Simulation summary

r2SCAN+D3(BJ) run on AlZn2AgSe2S2 (Fmm2) finished: low-frequency dielectric constant = 9
r2SCAN meta-GGA run on Al2SrTeSe3 (Aem2) finished: low-frequency dielectric constant = 10
DFT (PBEsol) run on ordered Sc0.4In0.2Al0.2Ga0.2N (Cm) finished: low-frequency dielectric constant = 51
DFT (PBEsol) run on half-Heusler IrZrSb finished: low-frequency dielectric constant = 22
DFT (PBEsol) run on ordered In0.5Ga0.25Al0.25Sb0.25P0.75 (P1) (remark: doubtful) finished: low-frequency dielectric constant = 14
DFT (PBEsol) run on La3Se2SF3 (R32), constrained to the Y3Se2SF3 lattice (remark: doubtful) finished: low-frequency dielectric constant = 15
r2SCAN meta-GGA run on MgB2GeN4 (I-42m), pressurized to 4 GPa finished: low-frequency dielectric constant = 11
DFT (PBEsol) run on MgCaAsO4F (C2/c), pressurized to 8 GPa finished: low-frequency dielectric constant = 10
r2SCAN meta-GGA run on TlCsO2 (R-3m) finished: low-frequency dielectric constant = 16
DFT (PBEsol) run on Ra2YSbO6 (Fm-3m) finished: low-frequency dielectric constant = 21
r2SCAN meta-GGA run on Sc2S3 (R-3), pressurized to 2 GPa finished: low-frequency dielectric constant = 18
r2SCAN meta-GGA run on CsRbSc2O4 (P-6m2) finished: low-frequency dielectric constant = 20
DFT (PBEsol) run on ordered TlCl0.4Br0.6 (C2/m) finished: low-frequency dielectric constant = 20
DFT (PBEsol) run on Ba4Y3LuO10 (Cm), -2% biaxial strain in the (010) plane finished: low-frequency dielectric constant = 17
r2SCAN meta-GGA run on AlZnMgCuS4 (I-4) finished: low-frequency dielectric constant = 8
r2SCAN meta-GGA run on ordered In0.4Al0.6P0.2As0.8 (I-4m2), pressurized to 8 GPa finished: low-frequency dielectric constant = 11
DFT (PBEsol) run on CsLiS (P4/nmm) finished: low-frequency dielectric constant = 9
DFT (PBEsol) run on NaAsSe2 (R3m) finished: low-frequency dielectric constant = 59
DFT (PBEsol) run on ordered KCl0.5Br0.5 (P4/mmm) finished: low-frequency dielectric constant = 6
DFT (PBEsol) run on BaZrO3 (I4/mcm) finished: low-frequency dielectric constant = 56; vs experimental value: BaZrO3 (perovskite, Pm-3m): static permittivity 40 (ceramic)
DFT (PBEsol) run on BaCdOTe (P63mc) finished: low-frequency dielectric constant = 12
r2SCAN meta-GGA run on scheelite-type PbWO4 (I41/a), started as I41/a finished: low-frequency dielectric constant = 24; vs experimental value: static permittivity 21.4 (ceramic, microwave frequency)
r2SCAN meta-GGA run on CdB2O4 (Cccm), uniaxial strain ∥ [100]: -1.6% finished: low-frequency dielectric constant = 10
DFT (PBEsol) run on CuAgAl2S2Se2 (P1) (remark: doubtful) finished: low-frequency dielectric constant = 9
SG4 run on LaRhH6 (R-3m) finished: low-frequency dielectric constant = 27
r2SCAN meta-GGA run on AlP (P42/mnm), (100) in-plane biaxial strain of +3%, no out-of-plane cell relaxation finished: low-frequency dielectric constant = 10; vs experimental value: unstrained AlP (zincblende, F-43m): static permittivity 9.8 (298 K)
DFT (PBEsol) run on Cu2SrO2 (I41/amd), uniaxial strain ∥ [001]: -1% finished: low-frequency dielectric constant = 16
r2SCAN+D3(BJ)-ATM run on LaSeO3Cl (P21/m) finished: low-frequency dielectric constant = 9
DFT (PBEsol) run on ZrO2 (Pca21), strained +3.6% in shear between [001] and [010] finished: low-frequency dielectric constant = 26; vs experimental value: ZrO2 (phase not stated): static permittivity 25 (gate dielectric)
DFT (PBEsol) run on AlZn2NaS4 (I-42m) finished: low-frequency dielectric constant = 8
DFT (PBEsol) run on ordered Cs0.5Rb0.5Li2P (Pmm2) (remark: doubtful) finished: low-frequency dielectric constant = 13
r2SCAN meta-GGA run on CsKRb2Li4Te4 (I4mm) finished: low-frequency dielectric constant = 8